Simulation summary

thorium manganese gallium germanide (ThMn2GaGe) [I4mm, #107]; DFT-r2SCAN; cell volume per atom: 19 Å³/atom